First-principles data

Q: What does r2SCAN give for Pd-site In (site 2 of 4) in NbPd9Al2 [P4/mmm] (1 out of 36)?
A: The energy of substitution is -0.56 eV.

Task: estimate the SevenNet-l3i5 (machine-learned potential) result for Y8ZnAl2 [C2/m] (remark: doubtful: it relaxed to a cell whose proportions differ from the given one's by over 8%; without LO-TO splitting).
Answer: top zone-centre optical mode 225 1/cm

Q: What does rev-vdW-DF2 give for neutral Te on the Se site in a sheet of Pt3TeS4Se (simulation box of 36 atoms)?
A: The theoretical largest spacing between adjacent energy levels near the Fermi level is 1.442 eV and the theoretical gap between the highest occupied and lowest unoccupied levels is 1.442 eV.

Q: What does r2SCAN give for a rutile molybdenum dioxide(110) slab [P4_2/mnm] (d_slab = 6.5 Å)?
A: The DOS within ~0.2 eV of EF is 0.340 states/eV per atom, the spin polarization around the Fermi energy is 99.45 % and the largest on-site spin moment is 1.335 Bohr magnetons.

Task: estimate the PET-OMat-S (machine-learned potential) result for In-site Sn (6-fold site) in indium monoselenide (InSe) [Pmmn] (1 out of 12).
Answer: energy of substitution 0.04 eV

Q: What does r2SCAN give for V2Cr3 [I4/mmm]?
A: The DOS within ~0.4 eV of EF is 0.743 states/eV per atom.

Q: What does optB88-vdW give for TiNb3C2As2 [P3m1]?
A: The DOS within ~0.2 eV of EF is 0.285 states/eV per atom.

Task: estimate the OFR2 result for LiCd2La3Pd3 [Amm2] (remark: doubtful: it includes the strain energy of another functional's geometry).
Answer: formation enthalpy -0.64 eV per atom